Calculated properties

Cd5Hg3Se6Te2 (space group P1); HSEsol; calculated largest energy gap near the Fermi level: 0.563 eV; calculated HOMO-LUMO energy gap ΔE$_{HL}$: 0.563 eV
pyrite-type GeN$_2$; mTASK; calculated largest energy gap near the Fermi level: 3.448 eV; calculated HOMO-LUMO energy gap ΔE$_{HL}$: 3.448 eV